With LDA on r2SCAN geometries, we obtain for the coherent twin boundary on (111) in BN (space group F-43m) (a rotation twin) (remark: not checked against measurements) a planar fault energy of 83.6 mJ/m².

Calculations on the I1 stacking fault on (0001) in ZnO (space group P63mc) (with 2×10²⁰ free electrons per cm³) with DFT-r2SCAN (remark: not checked against measurements) yield a planar fault energy of 33.0 mJ/m².

Calculations on the (111) coherent twin boundary with an anion twin plane in cubic lead selenide (space group Fm3̄m) with HSE06 on r2SCAN geometries (remark: not checked against measurements) yield a planar fault energy of 113 mJ/m².

Calculations on the extrinsic (extra-plane) stacking fault on (111) in cubic aluminum phosphide (space group F4̄3m) with HSE06 on r2SCAN geometries (remark: not checked against measurements) yield a planar fault energy of 15.9 mJ/m².

Calculations on the coherent twin boundary on (10-11) in Zr (space group P63/mmc) with LDA on r2SCAN geometries (remark: not checked against measurements) yield a planar fault energy of 92.8 mJ/m².

Calculations on the I2 stacking fault on (0001) in hexagonal hafnium (space group P6₃/mmc) with RPBE on r2SCAN geometries (remark: not checked against measurements) yield a planar fault energy of 292 mJ/m².

Calculations on the intrinsic superlattice stacking fault (S-ISF) on (111) in cubic AuCu₃ (space group Pm3̄m) (with a shift of 1/3[-1-12], under 2% tensile biaxial strain in the plane) with DFT-r2SCAN (remark: this method missed its lab check) yield a planar fault energy of 70.0 mJ/m².

With RPBE on r2SCAN geometries, we obtain for the extrinsic (extra-plane) stacking fault on (0001) in hexagonal ruthenium (space group P6₃/mmc) (remark: not checked against measurements) a planar fault energy of 904 mJ/m².

Calculations on the antiphase boundary on (110) in SiC (space group F-43m) (after sliding sideways from the ideal structure, with 2×10²⁰ free electrons per cm³) with HSE06 on r2SCAN geometries (remark: not checked against measurements; the cell has little or no gap) yield a planar fault energy of 2184 mJ/m².

Calculations on the anti-phase boundary on the (110) plane in cubic gallium arsenide (space group F4̄3m) (after sliding sideways from the ideal structure, under 2% compressive biaxial strain in the plane) with PBEsol on r2SCAN geometries (remark: not checked against measurements) yield a planar fault energy of 447 mJ/m².

With HSE06 on r2SCAN geometries, we obtain for the coherent (111) twin boundary in cubic indium phosphide (space group F4̄3m) (a rotation twin, with 10×10²⁰ free holes per cm³) (remark: not checked against measurements; the cell has little or no gap) a planar fault energy of 8.3 mJ/m².

With DFT-r2SCAN, we obtain for the intrinsic stacking fault on (111) in a random diamond-cubic Si0.333Ge0.667 alloy (without segregation) (remark: this method missed its lab check) a fault energy per unit area of 66.5 mJ/m².

With PBEsol on r2SCAN geometries, we obtain for the ISF lying in the (111) plane of cubic zinc telluride (space group F4̄3m) (with 10×10²⁰ free electrons per cm³) (remark: not checked against measurements) a planar fault energy of 21.1 mJ/m².

Calculations on the coherent (111) twin boundary in cubic aluminum arsenide (space group F4̄3m) (a rotation twin, with 10×10²⁰ free electrons per cm³) with DFT-r2SCAN (remark: not checked against measurements) yield a planar fault energy of 30.1 mJ/m².

Calculations on the anti-phase boundary on the (110) plane in cubic zinc sulfide (space group F4̄3m) (after sliding sideways from the ideal structure, under 2% compressive biaxial strain in the plane) with LDA on r2SCAN geometries (remark: not checked against measurements) yield a planar fault energy of 2500 mJ/m².

Calculations on the ISF lying in the (111) plane of cubic gallium antimonide (space group F4̄3m) (under 3% compressive strain along the plane's normal, counting the work against that constant stress) with HSE06 on r2SCAN geometries (remark: not checked against measurements) yield a planar fault energy of 56.7 mJ/m².

Calculations on the extrinsic (extra-plane) stacking fault on (111) in cubic germanium (space group Fd3̄m) with LDA on r2SCAN geometries (remark: not checked against measurements) yield a planar fault energy of 66.2 mJ/m².

Calculations on the ISF lying in the (111) plane of cubic gallium phosphide (space group F4̄3m) (with 2×10²⁰ free holes per cm³) with PBEsol on r2SCAN geometries (remark: not checked against measurements) yield a planar fault energy of 37.6 mJ/m².

Calculations on the (101̄0) IDB* in hexagonal gallium nitride (space group P6₃mc) (under 3% compressive strain along the plane's normal, counting the work against that constant stress) with DFT-r2SCAN (remark: not checked against measurements) yield a planar fault energy of 370 mJ/m².

Calculations on the ISF lying in the (111) plane of cubic cadmium telluride (space group F4̄3m) (with 10×10²⁰ free holes per cm³) with PBEsol on r2SCAN geometries (remark: not checked against measurements) yield a planar fault energy of 12.9 mJ/m².

With LDA on r2SCAN geometries, we obtain for the coherent twin boundary on (112) in Nb (space group Im-3m) (after sliding sideways from the ideal structure, under 3% compressive strain along the plane's normal, counting the work against that constant stress) (remark: not checked against measurements) a planar fault energy of 299 mJ/m².

Calculations on the ISF on (111) in a chemically disordered fcc Ag₀.₇₅Zn₀.₂₅ alloy (without segregation) with RPBE on r2SCAN geometries (remark: the same calculation in r2SCAN missed its lab check) yield a fault energy per unit area of 1.9 mJ/m².

Calculations on the antiphase boundary on (110) in InAs (space group F-43m) (after sliding sideways from the ideal structure) with PBEsol on r2SCAN geometries (remark: not checked against measurements) yield a planar fault energy of 363 mJ/m².

Calculations on the shifted antiphase boundary on (110) in BeSe (space group F-43m) (after sliding sideways from the ideal structure) with HSE06 on r2SCAN geometries (remark: not checked against measurements) yield a planar fault energy of 641 mJ/m².

With DFT-r2SCAN, we obtain for the antiphase boundary on (110) in CoAl (space group Pm-3m) (with a shift of 1/2[1-11], after sliding sideways from the ideal structure, under 2% tensile biaxial strain in the plane) (remark: this method missed its lab check) a planar fault energy of 1229 mJ/m².

Calculations on the three-layer twin on (111) in cubic gold (space group Fm3̄m) (both faces together) with RPBE on r2SCAN geometries (remark: not checked against measurements) yield a planar fault energy of 25.3 mJ/m².

With PBEsol on r2SCAN geometries, we obtain for the ISF lying in the (111) plane of cubic carbon (space group Fd3̄m) (with 10×10²⁰ free holes per cm³) (remark: not checked against measurements) a planar fault energy of 242 mJ/m².

With LDA on r2SCAN geometries, we obtain for the anti-phase boundary on the (110) plane in cubic indium antimonide (space group F4̄3m) (after sliding sideways from the ideal structure, under 3% compressive strain along the plane's normal, counting the work against that constant stress) (remark: not checked against measurements) a planar fault energy of 201 mJ/m².

Calculations on the intrinsic stacking fault on (111) in a random diamond-cubic Ge0.833Sn0.167 alloy (without segregation) with HSE06 on r2SCAN geometries (remark: the same calculation in r2SCAN missed its lab check; the cell has little or no gap) yield a fault energy per unit area of 61.5 mJ/m².

Calculations on the I1 stacking fault on (0001) in Y (space group P63/mmc) with RPBE on r2SCAN geometries (remark: not checked against measurements) yield a planar fault energy of 45.5 mJ/m².

With LDA on r2SCAN geometries, we obtain for the coherent twin boundary on (111) in CuAu (space group P4/mmm) (remark: not checked against measurements) a planar fault energy of 8.0 mJ/m².

Calculations on the anti-phase boundary on the (100) plane in tetragonal titanium aluminide (space group P4/mmm) (with a shift of 1/2[011]) with DFT-r2SCAN (remark: this method missed its lab check; a lower, probably false magnetic state was set aside) yield a planar fault energy of 376 mJ/m².